## GaS (gallium(II) sulfide), sheet, biaxial strain ε∥ = +3.6%
DFT (PBE) results
calculated bandgap energy: 1.39 eV

## HfZr2Ti2N5 (R-3m, No. 166), ε_[0001] = +2%, uniaxial
PET-OMAD-S (machine-learned potential) results
energy relative to the unstrained structure: 3.488 meV atom⁻¹
uniaxial stress (tension positive): 5.374 GPa

## Al4HfZrC5 (R3m, No. 160), under biaxial strain of -2% in the (0001) plane
SevenNet-l3i5 (machine-learned potential) results
energy relative to the unstrained structure: 13.18 meV atom⁻¹
average in-plane normal stress (+ tensile, − compressive): -8.999 GPa

## FeCo2 (R3m, No. 160)
DFT (PBEsol) results
cell parameter a: 4.559 angstrom
c-axis length: 11.03 angstrom
theoretical density: 8.721 g/cm³
average nearest-neighbor distance: 2.387 angstrom
minimum distance from Fe to its nearest neighbors: 2.258 angstrom
maximum distance from Fe to its first-shell neighbors: 2.788 angstrom

## CaVCl5 (C2/c, No. 15)
DFT (PBEsol) results
theoretical density: 2.562 g/cm³
average nearest-neighbor distance: 2.386 angstrom
cell parameter a: 10.82 angstrom
lattice constant b: 7.733 angstrom
c-axis length: 9.097 angstrom
cell angle beta (conventional cell): 114.0 degrees

## SnSSe (R3m)
RPBE results
remark: doubtful: it includes the strain energy of another functional's geometry
formation enthalpy: 0.04 eV atom⁻¹

## In3P2As (Pmm2), +1% biaxial strain in the (001) plane
PET-OMat-S+D3(BJ) (machine-learned potential) results
volume per atom: 26.8 A^3/atom

## SnGe4Si7 (Cm, No. 8)
DFT (PBEsol) results
volume per atom: 21.9 A^3/atom